formula & system & theory & remark & result \\
\hline
HfO2 (polar orthorhombic, No. 29) doped with Lu and Nb on 12.5% and 12.5% of the cation sites respectively & σ = 0, one Hf24Lu4Nb4O64 SQS supercell, coherent polarization reversal with polar/spacer layer exchange & HSE06 on r2SCAN+rVV10 geometries & not checked against measurements; may be too low, as this method's own top may lie elsewhere; another path to the same state is lower & ferroelectric switching energy barrier 26.3 meV per formula unit \\
polar orthorhombic (Pca21) Hf0.5Zr0.5O2 with Ti on 12.5% of the cation sites & no applied stress, one quasirandom Hf14Zr14Ti4O64 supercell, single-domain homogeneous reversal, Pbcm-mediated, O crossing from one side of the cation planes to the other & r2SCAN+rVV10 & not checked against measurements & ferroelectric switching energy barrier 118.4 meV per formula unit; relative energy of the reversed state (initial state = 0, dopants not redistributed) 0.8 meV per formula unit; Ps = ΔP/2 along the c axis 69.6 μC cm⁻² \\
wurtzite-type Al0.75Sc0.25N with yttrium substituted on 8.33% of the cation sites & (0001) film under +3% biaxial strain, one quasirandom Al32Sc12Y4N48 supercell, lowest of the unconstrained polarization-reversal paths found, 48 f.u. reversed & LDA & not checked against measurements & ferroelectric switching energy barrier 37.2 meV per formula unit \\
ZrO2 (polar orthorhombic, No. 29) doped with Y and Nb on 6.25% and 6.25% of the cation sites respectively & uniform cation-plane-crossing switching path through Pbcm (oxygen crosses), (001) film, ε_biax = -2%, one quasirandom Zr28Y2Nb2O64 cell & PBEsol & not checked against measurements & ferroelectric switching energy barrier 115.5 meV per formula unit; relative energy of the reversed state (initial state = 0, dopants not redistributed) 0.2 meV per formula unit; Ps = ΔP/2 along the c axis 64.9 μC cm⁻² \\
wurtzite AlN with Ca on 8.33% of the cation sites and Hf on 8.33% of the cation sites & stress-free, one quasi-random Al40Ca4Hf4N48 cell, lowest unconstrained path found for polarization reversal in 48 formula units & LDA & not checked against measurements & ferroelectric switching energy barrier 72.4 meV per formula unit \\
Pca2₁ Hf0.5Zr0.5O2 & (001) film with εxx = εyy = -1% in the film plane, one Hf16Zr16O64 SQS supercell, homogeneous reversal, former spacer layers carrying the polarization afterwards and former polar layers acting as spacers & r2SCAN+rVV10 & not checked against measurements & ferroelectric switching energy barrier 65.2 meV per formula unit; Ps = ΔP/2 along the c axis 57.2 μC cm⁻² \\
wurtzite AlN with Zn on 8.33% of the cation sites and Si on 8.33% of the cation sites & (0001) film at -2% biaxial strain, one quasi-random Al40Zn4Si4N48 cell, lowest unconstrained path found for polarization reversal in 48 formula units & LDA & not checked against measurements & ferroelectric switching energy barrier 96.1 meV per formula unit \\
polar orthorhombic (Pca21) HfO2 with La on 6.25% of the cation sites and compensating vacancies on 1.56% of the O sites & stress-free, one quasi-random Hf30La2O63 cell, uniform polarization reversal through the tetragonal structure & r2SCAN+rVV10 & not checked against measurements; the tetragonal structure is distorted & ferroelectric switching energy barrier 71.4 meV per formula unit; relative energy of the reversed state (initial state = 0, dopants not redistributed) 47.9 meV per formula unit; Ps = ΔP/2 along the c axis 47.8 μC cm⁻² \\
polar Pca2₁ phase of ZrO2 with 6.25 cat.% Gd and compensating vacancies on 1.56% of O sites & uniform cation-plane-crossing switching path through Pbcm (oxygen crosses), (111) film, ε_biax = 0%, one quasirandom Zr30Gd2O63 cell & PBEsol & not checked against measurements & ferroelectric switching energy barrier 149.7 meV per formula unit; relative energy of the reversed state (initial state = 0, dopants not redistributed) 14.6 meV per formula unit; Ps = ΔP/2 along the c axis 67.2 μC cm⁻² \\
polar Pca2₁ phase of HfO2 with 3.12 cat.% Co and compensating vacancies on 1.56% of O sites & σ = 0, one Hf31CoO63 SQS supercell, coherent polarization reversal with polar/spacer layer exchange & PBEsol & not checked against measurements; another path to the same state is lower & ferroelectric switching energy barrier 99.0 meV per formula unit \\
wurtzite-type AlN with boron substituted on 4.17% of the cation sites & Al46B2N48 SQS (one configuration), (0001) film strained biaxially by -1%, homogeneous +P to -P or reverse switching through the layered hexagonal structure & PBEsol & not checked against measurements & ferroelectric switching energy barrier 465.2 meV per formula unit; relative energy of the reversed state (initial state = 0, dopants not redistributed) 0.0 meV per formula unit \\
polar orthorhombic (Pca21) ZrO2 with Sc on 6.25% of the cation sites and compensating vacancies on 1.56% of the O sites & (001) film at 0% biaxial strain, one quasi-random Zr30Sc2O63 cell, uniform polarization reversal with the polar and spacer layers swapping roles & r2SCAN & not checked against measurements & ferroelectric switching energy barrier 34.8 meV per formula unit; relative energy of the reversed state (initial state = 0, dopants not redistributed) 12.1 meV per formula unit; Ps = ΔP/2 along the c axis 47.3 μC cm⁻² \\
yttrium-doped wurtzite AlN (8.33% of cation sites) with dopants only in alternate basal planes & zero stress, Al44Y4N48 supercell, homogeneous polarization switching via the layered hexagonal phase & r2SCAN & not checked against measurements & ferroelectric switching energy barrier 263.2 meV per formula unit; relative energy of the reversed state (initial state = 0, dopants not redistributed) 0.0 meV per formula unit \\
wurtzite-type AlN with La substituting 16.7% of the cations in c-axis-oriented columns & zero stress, Al40La8N48 supercell, lowest-energy unconstrained polarization switching path found for 48 formula units & HSE06 on r2SCAN+rVV10 geometries & not checked against measurements & ferroelectric switching energy barrier 80.0 meV per formula unit \\
HfO2 in the polar orthorhombic Pca2_1 structure with W replacing 6.25% of the cations and 3.12% of the cation sites left empty for charge compensation & zero pressure, single Hf29W2O64 SQS realization, uniform (no nucleation or domain walls) switching through the tetragonal phase & r2SCAN+rVV10 & not checked against measurements; the tetragonal structure is distorted & ferroelectric switching energy barrier 66.0 meV per formula unit; relative energy of the reversed state (initial state = 0, dopants not redistributed) 3.4 meV per formula unit; Ps = ΔP/2 along the c axis 54.1 μC cm⁻² \\
polar Pca2₁ phase of HfO2 with 3.12 cat.% Ba and compensating vacancies on 1.56% of O sites & uniform cation-plane-crossing switching path through Pbcm (oxygen crosses), (001) film, ε_biax = 0%, one quasirandom Hf31BaO63 cell & PBEsol & not checked against measurements & ferroelectric switching energy barrier 160.2 meV per formula unit; relative energy of the reversed state (initial state = 0, dopants not redistributed) -0.1 meV per formula unit; Ps = ΔP/2 along the c axis 64.9 μC cm⁻² \\
wurtzite AlN with Zn on 8.33% of the cation sites and V on 4.17% of the cation sites & stress-free, one quasi-random Al42Zn4V2N48 cell, uniform polarization reversal through the layered hexagonal structure & PBEsol & not checked against measurements & ferroelectric switching energy barrier 184.0 meV per formula unit; relative energy of the reversed state (initial state = 0, dopants not redistributed) 3.7 meV per formula unit; Ps = ΔP/2 along the c axis 132.8 μC cm⁻² \\
wurtzite-type AlN with yttrium substituted on 4.17% of the cation sites & zero stress, single Al46Y2N48 SQS, lowest-energy unconstrained switching path found, 48 f.u. reversed & r2SCAN+rVV10 & not checked against measurements & ferroelectric switching energy barrier 83.3 meV per formula unit \\
polar orthorhombic (Pca21) Hf0.5Zr0.5O2 with B on 12.5% of the cation sites and compensating vacancies on 3.12% of the O sites & stress-free, one quasi-random Hf14Zr14B4O62 cell, lowest unconstrained path found for polarization reversal in 32 formula units & LDA & not checked against measurements & ferroelectric switching energy barrier 62.5 meV per formula unit \\
polar orthorhombic (Pca21) ZrO2 with Y on 6.25% of the cation sites and compensating vacancies on 1.56% of the O sites & (001) film at -1% biaxial strain, one quasi-random Zr30Y2O63 cell, uniform polarization reversal through the tetragonal structure & LDA & not checked against measurements & ferroelectric switching energy barrier 25.3 meV per formula unit; relative energy of the reversed state (initial state = 0, dopants not redistributed) 13.8 meV per formula unit; Ps = ΔP/2 along the c axis 52.1 μC cm⁻² \\
polar Pca2₁ phase of HfO2 with 3.12 cat.% Mg and compensating vacancies on 1.56% of O sites & (001) epitaxial film, biaxial strain of +1%, alloy modelled by one Hf31MgO63 SQS, spatially uniform switching via a tetragonal structure & HSE06 on r2SCAN+rVV10 geometries & not checked against measurements; the tetragonal structure is distorted & ferroelectric switching energy barrier 63.4 meV per formula unit \\
polar Pca2₁ phase of Hf0.5Zr0.5O2 with 3.12 cat.% Mg and compensating vacancies on 1.56% of O sites & (111) epitaxial film, biaxial strain of 0%, alloy modelled by one Zr16Hf15MgO63 SQS, spatially uniform switching via a tetragonal structure & r2SCAN & not checked against measurements & ferroelectric switching energy barrier 49.1 meV per formula unit; relative energy of the reversed state (initial state = 0, dopants not redistributed) 10.6 meV per formula unit; Ps = ΔP/2 along the c axis 47.8 μC cm⁻² \\
wurtzite-type ZnO with magnesium substituted on 16.7% of the cation sites & Zn40Mg8O48 SQS (one configuration), (0001) film strained biaxially by -1%, homogeneous +P to -P or reverse switching through the layered hexagonal structure & PBEsol & not checked against measurements & ferroelectric switching energy barrier 273.2 meV per formula unit; relative energy of the reversed state (initial state = 0, dopants not redistributed) -0.1 meV per formula unit \\
polar orthorhombic (Pca21) ZrO2 & (001) film at -2% biaxial strain, uniform polarization reversal with the polar and spacer layers swapping roles & r2SCAN+rVV10 & not checked against measurements & ferroelectric switching energy barrier 46.6 meV per formula unit; Ps = ΔP/2 along the c axis 60.7 μC cm⁻² \\